Simulation summary

Within ωB97M-V/SMD//B3LYP-D4 with no outer waters, the [SbF₂(OH)₄]⁻ anion in water (octahedral structure, 2S + 1 = 1) is found to have a Sb–F Wiberg bond index of 0.45, a lowest Sb–OH WBI of 0.59 and a max Wiberg BO for Sb–hydroxo bonds of 0.61.